Simulation summary

We ran r²SCAN on the zirconium platinum antimonide Zr3Pt4Sb4 (space group I-42m) (T = 300 K) and found that its a-axis κph within one 100 nm crystallite is 4.2 W/m·K, its grain-interior phonon thermal conductivity parallel to b at 100 nm grain size is 4.2 W/m·K and its c-axis κph within one 100 nm crystallite is 3.7 W/m·K.

We ran r²SCAN on TlAlF4 (space group C2/c) (at 300 K) and found that its a-axis κph within one 100 nm crystallite is 0.94 W/m·K, its grain-interior phonon thermal conductivity parallel to b at 100 nm grain size is 3.2 W/m·K and its c-axis κph within one 100 nm crystallite is 3.4 W/m·K.

We ran r²SCAN on CsGdMo2O8 (space group P2/c) (at 600 K) and found that its a-axis κph within one 100 nm crystallite is 0.49 W/m·K, its grain-interior phonon thermal conductivity parallel to b at 100 nm grain size is 0.84 W/m·K and its c-axis κph within one 100 nm crystallite is 1.1 W/m·K.

When Fe(TeO3)F (space group P2_1/c) (T = 600 K) is calculated with r2SCAN+U, the a-axis κph within one 100 nm crystallite is 2.2 W/m·K, the grain-interior phonon thermal conductivity parallel to b at 100 nm grain size is 1.8 W/m·K and the c-axis κph within one 100 nm crystallite is 2.2 W/m·K.

We ran r²SCAN on the sodium holmium sulfide NaHoS2 (space group R-3m) (T = 300 K) and found that its a-axis κph within one 100 nm crystallite is 4.1 W/m·K, its grain-interior phonon thermal conductivity parallel to b at 100 nm grain size is 4.1 W/m·K and its c-axis κph within one 100 nm crystallite is 1.1 W/m·K.

We ran r2SCAN+U on LiMnBO3 (space group P-6) (at 600 K) and found that its a-axis κph within one 100 nm crystallite is 2.5 W/m·K, its grain-interior phonon thermal conductivity parallel to b at 100 nm grain size is 2.5 W/m·K and its c-axis κph within one 100 nm crystallite is 6.1 W/m·K.

We ran r²SCAN on YOF (space group Pbca) (T = 600 K) and found that its a-axis κph within one 100 nm crystallite is 2.8 W/m·K, its grain-interior phonon thermal conductivity parallel to b at 100 nm grain size is 2.3 W/m·K and its c-axis κph within one 100 nm crystallite is 2.4 W/m·K.

When Nd2O2Te (space group I4/mmm) (T = 600 K) is calculated with r²SCAN, the a-axis κph within one 100 nm crystallite is 3.6 W/m·K, the grain-interior phonon thermal conductivity parallel to b at 100 nm grain size is 3.6 W/m·K and the c-axis κph within one 100 nm crystallite is 1.1 W/m·K.

We ran r²SCAN on RbFe2S3 (space group Cmcm) (at 300 K) and found that its a-axis κph within one 100 nm crystallite is 0.47 W/m·K, its grain-interior phonon thermal conductivity parallel to b at 100 nm grain size is 0.32 W/m·K and its c-axis κph within one 100 nm crystallite is 3.2 W/m·K.

We ran r2SCAN+U on ZrVSi2O7 (space group C2) (at 300 K) and found that its a-axis κph within one 100 nm crystallite is 5.1 W/m·K, its grain-interior phonon thermal conductivity parallel to b at 100 nm grain size is 4.2 W/m·K and its c-axis κph within one 100 nm crystallite is 4.9 W/m·K.

When the cadmium zinc tin antimonide CdZnSn2Sb4 (space group I-4) (T = 300 K) is calculated with r2SCAN+rVV10, the a-axis κph within one 100 nm crystallite is 3.2 W/m·K, the grain-interior phonon thermal conductivity parallel to b at 100 nm grain size is 3.2 W/m·K and the c-axis κph within one 100 nm crystallite is 2.8 W/m·K.

We ran r²SCAN on tetragonal AgGaS2 (T = 300 K) and found that its a-axis κph within one 100 nm crystallite is 0.83 W/m·K, its grain-interior phonon thermal conductivity parallel to b at 100 nm grain size is 0.83 W/m·K and its c-axis κph within one 100 nm crystallite is 0.75 W/m·K.

We ran r2SCAN+rVV10 on NbOF3 (space group Cmcm) (T = 300 K) and found that its a-axis κph within one 100 nm crystallite is 1.1 W/m·K, its grain-interior phonon thermal conductivity parallel to b at 100 nm grain size is 4.9 W/m·K and its c-axis κph within one 100 nm crystallite is 6.4 W/m·K.

When the lanthanum yttrium iron oxide La3YFe4O12 (space group Pm) (T = 300 K) is calculated with r2SCAN+U, the a-axis κph within one 100 nm crystallite is 3.0 W/m·K, the grain-interior phonon thermal conductivity parallel to b at 100 nm grain size is 3.0 W/m·K and the c-axis κph within one 100 nm crystallite is 2.7 W/m·K.

When the thorium silver phosphide ThAg2P2 (space group P-3m1) (T = 600 K) is calculated with r²SCAN, the a-axis κph within one 100 nm crystallite is 1.1 W/m·K, the grain-interior phonon thermal conductivity parallel to b at 100 nm grain size is 1.1 W/m·K and the c-axis κph within one 100 nm crystallite is 0.80 W/m·K.

When ZrGeTe4 (space group Cmc2_1) (T = 300 K) is calculated with r2SCAN+rVV10, the a-axis κph within one 100 nm crystallite is 4.8 W/m·K, the grain-interior phonon thermal conductivity parallel to b at 100 nm grain size is 0.47 W/m·K and the c-axis κph within one 100 nm crystallite is 1.6 W/m·K.

We ran r²SCAN on perovskite TbScO3 (T = 300 K) and found that its a-axis κph within one 100 nm crystallite is 2.5 W/m·K, its grain-interior phonon thermal conductivity parallel to b at 100 nm grain size is 2.5 W/m·K and its c-axis κph within one 100 nm crystallite is 2.5 W/m·K.

We ran r²SCAN on PtSi3As2 (space group P1) (at 300 K) and found that its a-axis κph within one 100 nm crystallite is 8.2 W/m·K, its grain-interior phonon thermal conductivity parallel to b at 100 nm grain size is 8.7 W/m·K and its c-axis κph within one 100 nm crystallite is 8.1 W/m·K.

We ran r²SCAN on CaCTeO5 (space group Pbca) (T = 300 K) and found that its a-axis κph within one 100 nm crystallite is 1.4 W/m·K, its grain-interior phonon thermal conductivity parallel to b at 100 nm grain size is 1.8 W/m·K and its c-axis κph within one 100 nm crystallite is 1.3 W/m·K.

When C14 CrBe2 (T = 300 K) is calculated with r²SCAN, the a-axis κph within one 100 nm crystallite is 19 W/m·K, the grain-interior phonon thermal conductivity parallel to b at 100 nm grain size is 19 W/m·K and the c-axis κph within one 100 nm crystallite is 24 W/m·K.

When the platinum phosphide PtP2 (space group Pnnm) (T = 300 K) is calculated with r²SCAN, the a-axis κph within one 100 nm crystallite is 20 W/m·K, the grain-interior phonon thermal conductivity parallel to b at 100 nm grain size is 22 W/m·K and the c-axis κph within one 100 nm crystallite is 31 W/m·K.

When the rubidium manganese phosphide RbMnP (space group P4/nmm) (T = 300 K) is calculated with r2SCAN+rVV10, the a-axis κph within one 100 nm crystallite is 4.9 W/m·K, the grain-interior phonon thermal conductivity parallel to b at 100 nm grain size is 4.9 W/m·K and the c-axis κph within one 100 nm crystallite is 1.1 W/m·K.

We ran r²SCAN on hexagonal LiCdBO3 (T = 600 K) and found that its a-axis κph within one 100 nm crystallite is 1.8 W/m·K, its grain-interior phonon thermal conductivity parallel to b at 100 nm grain size is 1.8 W/m·K and its c-axis κph within one 100 nm crystallite is 4.6 W/m·K.

We ran r²SCAN on the manganese scandium aluminum sulfide MnScAlS4 (space group Imma) (T = 300 K) and found that its a-axis κph within one 100 nm crystallite is 3.1 W/m·K, its grain-interior phonon thermal conductivity parallel to b at 100 nm grain size is 3.7 W/m·K and its c-axis κph within one 100 nm crystallite is 2.9 W/m·K.